Simulation summary

Compound; Space group; System; Functional; Remark; Result; experimental value
Ti₂CrCN₂; Immm; neutral chromium-on-titanium antisite, 30-atom supercell, referenced to the pure elements; r2SCAN meta-GGA; -; defect formation energy 2.31 eV; -
IrPTe; P2₁/c; (001) surface plane, 12.1 Å thin film; TPSS; -; E_vac − E_VBM 4.72 eV; -
SrAu₃Ag₂; P6/mmm; copper on the gold site, 1 of 18 replaced; r2SCAN meta-GGA; -; "cell parameter a 5.657 angstrom; unit cell dimension c 4.589 angstrom; mean dopant-site bond length (CN = 8) 2.703 angstrom; change in cell volume per atom -0.869 %"; -
Ag₂ZnSiS₄; Pc; -; r²SCAN0; -; "computed max. energy gap near EF 3.919 eV; computed E_gap (HOMO-LUMO) 3.919 eV"; band gap 3.28 eV (monoclinic, direct)
KSr₂BiO₅; Immm; -; MACE-MPA-0 (machine-learned potential); -; "G_VRH 36.74 GPa; Young's modulus (Voigt–Reuss–Hill average) 95.00 GPa; Poisson's ratio (Hill) 0.293; longitudinal wave speed cL in a polycrystal 4.888 km s⁻¹; transverse sound velocity vt of the polycrystalline aggregate 2.645 km s⁻¹; Debye temperature from elastic constants 337.3 K"; -
SnGeSi₂O₈; P4̄; neutral silicon vacancy, 48-atom simulation cell; r2SCAN meta-GGA; -; "mean outward relaxation of the nearest neighbours around the defect -0.200 angstrom; maximum host-atom displacement 0.735 angstrom"; -
Zr₂GaSb₃; P4̄m2; neutral antimony vacancy (9-fold site), 24-atom supercell, referenced to the pure elements; DFT (PBEsol); -; defect formation energy 3.12 eV; -
HfTaPd₆; P6₃/mmc; neutral palladium-on-tantalum antisite, 48-atom supercell, referenced to the pure elements; HSE06 hybrid DFT; doubtful: it includes the strain energy of another functional's geometry; defect formation energy 0.21 eV; -
HfRuPdGa; I4̄m2; (100) surface plane, 8.4 Å thin film; DFT (PBEsol); -; vacuum work function 4.24 eV; -
HfZrGa₂; I4₁md; (110) surface plane, 5.4 Å thin film; TM; -; vacuum work function 4.77 eV; -
BZrN₂Cl; I4̄m2; (100) surface plane, 7.8 Å thin film; r2SCAN meta-GGA; -; CBM depth below vacuum 3.93 eV; -
Ge4Si7C; R3; neutral Si vacancy (site 2 of 5), 24-atom cell, from the pure elements; MACE-MPA-0 (machine-learned potential); -; defect formation energy 1.82 eV; -